With r²SCAN, we obtain for an O atom (bonded to 2 Ga and 1 Zn; 2.61 Å from the defect) at an O vacancy holding one H (charge -1; as H on metal; the missing O was bonded to 2 Ga and 2 Zn; nearest metals Ga at 1.6 Å, Zn at 1.7 Å, Zn at 2.0 Å, Ga at 2.5 Å and Zn at 3.4 Å) in melt-quenched amorphous InGaZnO4 (quench rate 3 K/ps) (remark: not checked against measurements; a learned potential made the glass; it may ionize in a larger cell; metals trap two of the electrons, and in HSE06 such forms are almost never as stable as charge +1; without the cell's charged background, about 0.2 eV higher per unit of positive charge; with the core hole its sign may differ) an initial-state O 1s binding-energy shift (relative to its element's mean in the defect-free film) of 0.21 eV and an initial-state O 1s binding-energy shift (relative to the same atom without the defect) of 0.11 eV.
With r²SCAN, we obtain for an O atom (bonded to 4 In; 2.77 Å from the defect) (the lower in shift of 2 such) at an O vacancy holding two H (charge +2; as one H on metal and a hydroxyl; the missing O was bonded to 3 In and 1 Ga; nearest metals In at 2.1 Å, Ga at 2.2 Å, In at 2.2 Å, In at 2.5 Å and In at 3.4 Å) in amorphous In-Ga oxide (In:Ga = 3:1) (remark: not checked against measurements; a learned potential made the glass; without the cell's charged background, about 0.2 eV higher per unit of positive charge; with the core hole its sign may differ) an initial-state O 1s binding-energy shift (relative to its element's mean in the defect-free film) of 0.11 eV and an initial-state O 1s binding-energy shift (relative to the same atom without the defect) of 0.41 eV.
Calculations on an O atom (bonded to 3 In and 1 Ga; 3.05 Å from the defect) at an O vacancy holding one H (charge -1; as H on metal; the missing O was bonded to 2 In and 1 Ga; nearest metals In at 1.9 Å, In at 1.9 Å, Ga at 1.9 Å, In at 3.3 Å and Ga at 3.5 Å) in a-In-Ga-O (cation ratio In:Ga = 1:2) with r²SCAN (remark: not checked against measurements; a learned potential made the glass; metals trap two of the electrons, and in HSE06 such forms are almost never as stable as charge +1; without the cell's charged background, about 0.2 eV higher per unit of positive charge; with the core hole its sign may differ) yield an initial-state O 1s binding-energy shift (relative to its element's mean in the defect-free film) of 0.27 eV and an initial-state O 1s binding-energy shift (relative to the same atom without the defect) of 0.05 eV.
Calculations on an O atom (bonded to 1 In and 3 Zn; 2.98 Å from the defect) at an O vacancy holding two H (charge 0; as two H on metals; the missing O was bonded to 2 In and 2 Zn; nearest metals Zn at 1.9 Å, In at 2.4 Å, Zn at 2.6 Å, In at 2.8 Å and Zn at 3.0 Å) in a-In-Zn-O (cation ratio In:Zn = 1:2) with r²SCAN (remark: not checked against measurements; a learned potential made the glass; with the core hole its sign may differ) yield an initial-state O 1s binding-energy shift (relative to its element's mean in the defect-free film) of 0.13 eV and an initial-state O 1s binding-energy shift (relative to the same atom without the defect) of 0.29 eV.
Calculations on an O atom (bonded to 4 In; 2.99 Å from the defect) at interstitial H (charge -1; as H on metal; nearest metals Ga at 1.6 Å, In at 2.1 Å, In at 2.6 Å, In at 3.2 Å and In at 3.5 Å) in a-In-Ga-O (cation ratio In:Ga = 2:1) with r²SCAN (remark: not checked against measurements; a learned potential made the glass; usually not the lowest form at this charge; without the cell's charged background, about 0.2 eV higher per unit of positive charge; with the core hole its sign may differ) yield an initial-state O 1s binding-energy shift (relative to its element's mean in the defect-free film) of 0.13 eV and an initial-state O 1s binding-energy shift (relative to the same atom without the defect) of -0.06 eV.
Calculations on an O atom (bonded to 1 In and 2 Ga; 2.92 Å from the defect) at an O vacancy holding two H (charge 0; as two H on metals; the missing O was bonded to 1 In and 2 Ga; nearest metals Ga at 2.1 Å, In at 2.1 Å, Ga at 2.4 Å, Ga at 3.2 Å and In at 3.7 Å) in amorphous mixed oxide of indium, gallium and zinc in the atomic proportions 3:2:1 with r²SCAN (remark: not checked against measurements; a learned potential made the glass; with the core hole its sign may differ) yield an initial-state O 1s binding-energy shift (relative to its element's mean in the defect-free film) of -0.43 eV and an initial-state O 1s binding-energy shift (relative to the same atom without the defect) of 0.10 eV.
Calculations on an O atom (bonded to 1 Ga and 2 Zn; 3.62 Å from the defect) at interstitial H (charge -1; as H on metal; nearest metals Zn at 1.7 Å, Zn at 1.8 Å, Zn at 2.3 Å, Zn at 2.4 Å and Zn at 2.7 Å) in a-Ga-Zn-O (cation ratio Ga:Zn = 1:1) with r²SCAN (remark: not checked against measurements; a learned potential made the glass; usually not the lowest form at this charge; includes a lasting rearrangement of the glass; without the cell's charged background, about 0.2 eV higher per unit of positive charge; with the core hole its sign may differ) yield an initial-state O 1s binding-energy shift (relative to its element's mean in the defect-free film) of -0.34 eV and an initial-state O 1s binding-energy shift (relative to the same atom without the defect) of -0.12 eV.
With r²SCAN, we obtain for an O atom (bonded to 3 In and 1 Zn; 3.89 Å from the defect) at interstitial H (charge -1; as H on metal; nearest metals In at 1.8 Å, In at 1.9 Å, Zn at 2.9 Å, Zn at 3.0 Å and Zn at 3.2 Å) in a-In-Zn-O (cation ratio In:Zn = 1:1) (remark: not checked against measurements; a learned potential made the glass; usually not the lowest form at this charge; without the cell's charged background, about 0.2 eV higher per unit of positive charge; with the core hole its sign may differ) an initial-state O 1s binding-energy shift (relative to its element's mean in the defect-free film) of 0.38 eV and an initial-state O 1s binding-energy shift (relative to the same atom without the defect) of -0.02 eV.
Calculations on an O atom (bonded to 2 Ga and 1 Zn; 3.09 Å from the defect) at an O vacancy holding one H (charge -1; as H on metal; the missing O was bonded to 2 Ga and 1 Zn; nearest metals Ga at 1.7 Å, Zn at 1.9 Å, Ga at 2.5 Å, Zn at 3.2 Å and Ga at 3.3 Å) in amorphous mixed oxide of indium, gallium and zinc in the atomic proportions 1:3:6 with r²SCAN (remark: not checked against measurements; a learned potential made the glass; it may ionize in a larger cell; metals trap two of the electrons, and in HSE06 such forms are almost never as stable as charge +1; without the cell's charged background, about 0.2 eV higher per unit of positive charge; with the core hole its sign may differ) yield an initial-state O 1s binding-energy shift (relative to its element's mean in the defect-free film) of -0.39 eV and an initial-state O 1s binding-energy shift (relative to the same atom without the defect) of -0.32 eV.
With r²SCAN, we obtain for an O atom (bonded to 2 In, 1 Ga and 1 Zn; to 2 In and 1 Ga without the defect; 3.26 Å from the defect) at interstitial H (charge -1; as a hydroxyl; nearest metals In at 2.5 Å, Zn at 2.6 Å, In at 2.7 Å, In at 2.7 Å and Zn at 2.8 Å) in amorphous mixed oxide of indium, gallium and zinc in the atomic proportions 1:2:1 (remark: not checked against measurements; a learned potential made the glass; it may ionize in a larger cell; metals trap two of the electrons, and in HSE06 such forms are almost never as stable as charge +1; includes a lasting rearrangement of the glass; without the cell's charged background, about 0.2 eV higher per unit of positive charge; with the core hole its sign may differ) an initial-state O 1s binding-energy shift (relative to its element's mean in the defect-free film) of 0.25 eV and an initial-state O 1s binding-energy shift (relative to the same atom without the defect) of 0.29 eV.
Calculations on an O atom (neighbours Ga at 1.86 Å (which has 4 O), Ga at 1.89 Å (4 O), Ga at 2.06 Å (4 O); H at 2.28 Å; 2.28 Å from the defect) at interstitial H (charge -1; as H on metal; nearest metals Ga at 1.7 Å, Ga at 1.8 Å, Ga at 2.6 Å, Zn at 2.7 Å and In at 3.1 Å) in amorphous mixed oxide of indium, gallium and zinc in the atomic proportions 1:4:1 with r²SCAN (remark: not checked against measurements; a learned potential made the glass; usually not the lowest form at this charge; without the cell's charged background, about 0.2 eV higher per unit of positive charge; with the core hole its sign may differ) yield an initial-state O 1s binding-energy shift (relative to its element's mean in the defect-free film) of -0.18 eV and an initial-state O 1s binding-energy shift (relative to the same atom without the defect) of -0.53 eV.
Calculations on an O atom (neighbours Ga at 1.84 Å (which has 4 O), Ga at 1.86 Å (4 O), In at 2.13 Å (5 O); 2.41 Å from the defect) at an O vacancy (charge +2; the missing O was bonded to 2 In and 1 Ga; nearest metals Ga at 2.1 Å, In at 2.2 Å, In at 2.3 Å, In at 3.1 Å and Zn at 3.4 Å) in amorphous In-Ga-Zn oxide (In:Ga:Zn = 3:1:1) with r²SCAN (remark: not checked against measurements; a learned potential made the glass; without the cell's charged background, about 0.2 eV higher per unit of positive charge; with the core hole its sign may differ) yield an initial-state O 1s binding-energy shift (relative to its element's mean in the defect-free film) of 0.34 eV and an initial-state O 1s binding-energy shift (relative to the same atom without the defect) of 0.68 eV.
Calculations on an O atom (bonded to 3 Ga; 3.65 Å from the defect) at an O vacancy (charge 0; the missing O was bonded to 3 Ga; nearest metals Ga at 2.1 Å, Ga at 2.1 Å, Ga at 2.3 Å, Ga at 3.0 Å and Ga at 3.2 Å) in glassy Ga2O3 with r²SCAN (remark: not checked against measurements; a learned potential made the glass; with the core hole its sign may differ) yield an initial-state O 1s binding-energy shift (relative to its element's mean in the defect-free film) of 0.24 eV and an initial-state O 1s binding-energy shift (relative to the same atom without the defect) of 0.21 eV.
With r²SCAN, we obtain for an O atom (bonded to 2 In and 2 Zn; 3.32 Å from the defect) at an O vacancy with one H 2.4 Å away (charge -1; as H on metal; the missing O was bonded to 2 In, 1 Ga and 1 Zn; the metals nearest to the vacant site are In at 1.5 Å, In at 1.8 Å, Zn at 2.6 Å, Ga at 2.9 Å and Zn at 3.7 Å) in amorphous mixed oxide of indium, gallium and zinc in the atomic proportions 5:1:3 (remark: not checked against measurements; a learned potential made the glass; it may ionize in a larger cell; metals trap two of the electrons, and in HSE06 such forms are almost never as stable as charge +1; without the cell's charged background, about 0.2 eV higher per unit of positive charge; with the core hole its sign may differ) an initial-state O 1s binding-energy shift (relative to its element's mean in the defect-free film) of -0.20 eV and an initial-state O 1s binding-energy shift (relative to the same atom without the defect) of -0.02 eV.
With r²SCAN, we obtain for an O atom (bonded to 4 Zn; 3.24 Å from the defect) at an O vacancy (charge 0; the missing O was bonded to 2 In and 1 Zn; nearest metals In at 1.7 Å, In at 2.2 Å, Zn at 2.4 Å, In at 3.0 Å and In at 3.1 Å) in amorphous mixed oxide of indium, gallium and zinc in the atomic proportions 2:1:3 (remark: not checked against measurements; a learned potential made the glass; with the core hole its sign may differ) an initial-state O 1s binding-energy shift (relative to its element's mean in the defect-free film) of -0.09 eV and an initial-state O 1s binding-energy shift (relative to the same atom without the defect) of 0.17 eV.
With r²SCAN, we obtain for an O atom (bonded to 1 Ga and 3 Zn; 3.52 Å from the defect) at an O vacancy (charge 0; the missing O was bonded to 4 Zn; nearest metals Zn at 1.5 Å, Zn at 1.8 Å, Zn at 1.9 Å, Zn at 2.5 Å and Zn at 3.3 Å) in a-Ga-Zn-O (cation ratio Ga:Zn = 1:5) (remark: not checked against measurements; a learned potential made the glass; with the core hole its sign may differ) an initial-state O 1s binding-energy shift (relative to its element's mean in the defect-free film) of 0.28 eV and an initial-state O 1s binding-energy shift (relative to the same atom without the defect) of 0.00 eV.
Calculations on an O atom (neighbours Zn at 1.86 Å (which has 4 O), In at 2.09 Å (5 O), In at 2.09 Å (6 O)) in a-In-Zn-O (cation ratio In:Zn = 2:1) (defect-free, quenched sample 6) with r²SCAN (remark: not checked against measurements; a learned potential made the glass) yield an initial-state O 1s binding-energy shift (relative to its element's mean in the defect-free film) of -0.07 eV.
Calculations on an O atom (bonded to 3 Ga; 3.20 Å from the defect) at an O vacancy (charge 0; the missing O was bonded to 1 Ga and 2 Zn; nearest metals Ga at 1.5 Å, Zn at 1.6 Å, Zn at 2.5 Å, Ga at 3.2 Å and Ga at 3.5 Å) in amorphous Ga-Zn oxide (Ga:Zn = 5:1) with r²SCAN (remark: not checked against measurements; a learned potential made the glass; with the core hole its sign may differ) yield an initial-state O 1s binding-energy shift (relative to its element's mean in the defect-free film) of -0.25 eV and an initial-state O 1s binding-energy shift (relative to the same atom without the defect) of -0.32 eV.
With r²SCAN, we obtain for an O atom (bonded to 4 In; 2.77 Å from the defect) at an O vacancy holding two H (charge 0; as two H on metals; the missing O was bonded to 2 In and 1 Ga; nearest metals In at 1.8 Å, In at 2.1 Å, Ga at 2.9 Å, In at 3.2 Å and In at 3.5 Å) in amorphous mixed oxide of indium, gallium and zinc in the atomic proportions 10:1:1 (remark: not checked against measurements; a learned potential made the glass; with the core hole its sign may differ) an initial-state O 1s binding-energy shift (relative to its element's mean in the defect-free film) of 0.30 eV and an initial-state O 1s binding-energy shift (relative to the same atom without the defect) of 0.03 eV.
With r²SCAN, we obtain for an O atom (neighbours Ga at 1.83 Å (which has 4 O), Ga at 1.85 Å (5 O), Ga at 1.98 Å (4 O); 2.53 Å from the defect) at interstitial H (charge -1; as H on metal; nearest metals Ga at 1.6 Å, Ga at 2.5 Å, Zn at 2.6 Å, Ga at 2.9 Å and Ga at 3.1 Å) in a-Ga-Zn-O (cation ratio Ga:Zn = 2:1) (remark: not checked against measurements; a learned potential made the glass; usually not the lowest form at this charge; without the cell's charged background, about 0.2 eV higher per unit of positive charge; with the core hole its sign may differ) an initial-state O 1s binding-energy shift (relative to its element's mean in the defect-free film) of -0.21 eV and an initial-state O 1s binding-energy shift (relative to the same atom without the defect) of -0.84 eV.
Calculations on an O atom (bonded to 1 Ga and 2 Zn; 3.74 Å from the defect) at an O vacancy holding two H (charge +2; as one H on metal and a hydroxyl; the missing O was bonded to 1 Ga and 3 Zn; nearest metals Ga at 1.7 Å, Zn at 2.1 Å, Zn at 2.3 Å, Zn at 2.9 Å and Ga at 3.4 Å) in a-Ga-Zn-O (cation ratio Ga:Zn = 1:2) with r²SCAN (remark: not checked against measurements; a learned potential made the glass; without the cell's charged background, about 0.2 eV higher per unit of positive charge; with the core hole its sign may differ) yield an initial-state O 1s binding-energy shift (relative to its element's mean in the defect-free film) of 0.61 eV and an initial-state O 1s binding-energy shift (relative to the same atom without the defect) of 0.30 eV.
Calculations on an O atom (bonded to 1 In, 1 Ga and 1 Zn; 2.74 Å from the defect) at an O vacancy (charge 0; the missing O was bonded to 2 In and 2 Zn; nearest metals Zn at 1.8 Å, In at 1.9 Å, Zn at 2.1 Å, In at 2.4 Å and Ga at 3.4 Å) in amorphous mixed oxide of indium, gallium and zinc in the atomic proportions 4:2:3 with r²SCAN (remark: not checked against measurements; a learned potential made the glass; with the core hole its sign may differ) yield an initial-state O 1s binding-energy shift (relative to its element's mean in the defect-free film) of 0.12 eV and an initial-state O 1s binding-energy shift (relative to the same atom without the defect) of 0.32 eV.
With r²SCAN, we obtain for an O atom (bonded to 1 Ga and 2 Zn; 2.85 Å from the defect) at an O vacancy (charge +2; the missing O was bonded to 2 In, 1 Ga and 1 Zn; nearest metals In at 2.0 Å, Ga at 2.1 Å, In at 2.6 Å, Zn at 2.8 Å and Zn at 3.2 Å) in amorphous mixed oxide of indium, gallium and zinc in the atomic proportions 3:1:2 (remark: not checked against measurements; a learned potential made the glass; includes a lasting rearrangement of the glass; without the cell's charged background, about 0.2 eV higher per unit of positive charge; with the core hole its sign may differ) an initial-state O 1s binding-energy shift (relative to its element's mean in the defect-free film) of 0.25 eV and an initial-state O 1s binding-energy shift (relative to the same atom without the defect) of 0.51 eV.
With r²SCAN, we obtain for an O atom (bonded to 3 In; 3.33 Å from the defect) at an O vacancy holding two H (charge +2; as one H on metal and a hydroxyl; the missing O was bonded to 2 In and 1 Ga; nearest metals Ga at 1.8 Å, In at 2.3 Å, In at 2.9 Å, In at 3.7 Å and Ga at 3.7 Å) in amorphous In-Ga oxide (In:Ga = 1:1) (remark: not checked against measurements; a learned potential made the glass; without the cell's charged background, about 0.2 eV higher per unit of positive charge; with the core hole its sign may differ) an initial-state O 1s binding-energy shift (relative to its element's mean in the defect-free film) of -0.23 eV and an initial-state O 1s binding-energy shift (relative to the same atom without the defect) of 0.07 eV.
Calculations on an O atom (bonded to 3 In and 1 Zn; 3.99 Å from the defect) at an O vacancy holding two H (charge +2; as one H on metal and a hydroxyl; the missing O was bonded to 1 In, 1 Ga and 2 Zn; nearest metals Zn at 2.0 Å, Zn at 2.0 Å, In at 2.2 Å, Ga at 2.4 Å and Zn at 3.4 Å) in amorphous In-Ga-Zn oxide (In:Ga:Zn = 1:1:2) with r²SCAN (remark: not checked against measurements; a learned potential made the glass; without the cell's charged background, about 0.2 eV higher per unit of positive charge; with the core hole its sign may differ) yield an initial-state O 1s binding-energy shift (relative to its element's mean in the defect-free film) of 0.02 eV and an initial-state O 1s binding-energy shift (relative to the same atom without the defect) of 0.25 eV.
Calculations on an O atom (bonded to 1 In, 1 Ga and 1 Zn; 3.35 Å from the defect) at an O vacancy (charge 0; the missing O was bonded to 1 In, 1 Ga and 2 Zn; nearest metals Ga at 1.6 Å, Zn at 1.7 Å, In at 2.1 Å, Zn at 2.6 Å and Ga at 3.3 Å) in amorphous mixed oxide of indium, gallium and zinc in the atomic proportions 1:1:4 with r²SCAN (remark: not checked against measurements; a learned potential made the glass; with the core hole its sign may differ) yield an initial-state O 1s binding-energy shift (relative to its element's mean in the defect-free film) of -0.27 eV and an initial-state O 1s binding-energy shift (relative to the same atom without the defect) of -0.01 eV.
Calculations on an O atom (bonded to 3 In and 1 Ga; to 2 In, 1 Ga and 1 Zn without the defect; 3.73 Å from the defect) at interstitial H (charge -1; as a hydroxyl; nearest metals Ga at 2.5 Å, In at 2.6 Å, In at 2.7 Å, In at 3.0 Å and In at 3.2 Å) in amorphous mixed oxide of indium, gallium and zinc in the atomic proportions 2:3:1 with r²SCAN (remark: not checked against measurements; a learned potential made the glass; it may ionize in a larger cell; metals trap two of the electrons, and in HSE06 such forms are almost never as stable as charge +1; without the cell's charged background, about 0.2 eV higher per unit of positive charge; with the core hole its sign may differ) yield an initial-state O 1s binding-energy shift (relative to its element's mean in the defect-free film) of -0.82 eV and an initial-state O 1s binding-energy shift (relative to the same atom without the defect) of -0.86 eV.
With r²SCAN, we obtain for an O atom (bonded to 2 In and 2 Zn; 3.14 Å from the defect) at an O vacancy holding one H (charge -1; as H on metal; the missing O was bonded to 1 In, 1 Ga and 1 Zn; nearest metals Ga at 1.5 Å, Zn at 1.9 Å, In at 2.0 Å, Zn at 3.4 Å and Zn at 3.7 Å) in amorphous mixed oxide of indium, gallium and zinc in the atomic proportions 2:1:2 (remark: not checked against measurements; a learned potential made the glass; it may ionize in a larger cell; metals trap two of the electrons, and in HSE06 such forms are almost never as stable as charge +1; without the cell's charged background, about 0.2 eV higher per unit of positive charge; with the core hole its sign may differ) an initial-state O 1s binding-energy shift (relative to its element's mean in the defect-free film) of 0.32 eV and an initial-state O 1s binding-energy shift (relative to the same atom without the defect) of 0.01 eV.
With r²SCAN, we obtain for an O atom (bonded to 3 In and 1 Zn; 2.91 Å from the defect) at interstitial H (charge +1; as a hydroxyl; nearest metals Zn at 2.4 Å, In at 2.6 Å, Zn at 2.7 Å, In at 2.7 Å and In at 2.8 Å) in a-In-Zn-O (cation ratio In:Zn = 5:1) (remark: not checked against measurements; a learned potential made the glass; without the cell's charged background, about 0.2 eV higher per unit of positive charge; with the core hole its sign may differ) an initial-state O 1s binding-energy shift (relative to its element's mean in the defect-free film) of 0.35 eV and an initial-state O 1s binding-energy shift (relative to the same atom without the defect) of 0.01 eV.
With r²SCAN, we obtain for an O atom (bonded to 1 In and 2 Ga; 3.09 Å from the defect) at an O vacancy (charge +2; the missing O was bonded to 1 In and 2 Ga; nearest metals Ga at 1.7 Å, Ga at 2.3 Å, In at 2.5 Å, Ga at 3.0 Å and Ga at 3.2 Å) in amorphous In-Ga oxide (In:Ga = 1:5) (remark: not checked against measurements; a learned potential made the glass; without the cell's charged background, about 0.2 eV higher per unit of positive charge; with the core hole its sign may differ) an initial-state O 1s binding-energy shift (relative to its element's mean in the defect-free film) of 0.18 eV and an initial-state O 1s binding-energy shift (relative to the same atom without the defect) of 0.10 eV.
With r²SCAN, we obtain for an O atom (bonded to 4 Zn; 3.00 Å from the defect) at an O vacancy holding one H (charge +1; as H on metal; the missing O was bonded to 4 Zn; nearest metals Zn at 1.9 Å, Zn at 1.9 Å, Zn at 2.1 Å, Zn at 2.6 Å and Zn at 3.2 Å) in a-In-Zn-O (cation ratio In:Zn = 1:5) (remark: not checked against measurements; a learned potential made the glass; without the cell's charged background, about 0.2 eV higher per unit of positive charge; with the core hole its sign may differ) an initial-state O 1s binding-energy shift (relative to its element's mean in the defect-free film) of 0.42 eV and an initial-state O 1s binding-energy shift (relative to the same atom without the defect) of 0.27 eV.
With r²SCAN, we obtain for an O atom (bonded to 1 In and 3 Zn; 3.88 Å from the defect) at interstitial H (charge -1; as H on metal; nearest metals Zn at 1.6 Å, In at 1.9 Å, Zn at 2.4 Å, Zn at 3.1 Å and Zn at 3.4 Å) in a-In-Zn-O (cation ratio In:Zn = 1:3) (remark: not checked against measurements; a learned potential made the glass; usually not the lowest form at this charge; without the cell's charged background, about 0.2 eV higher per unit of positive charge; with the core hole its sign may differ) an initial-state O 1s binding-energy shift (relative to its element's mean in the defect-free film) of 0.44 eV and an initial-state O 1s binding-energy shift (relative to the same atom without the defect) of -0.01 eV.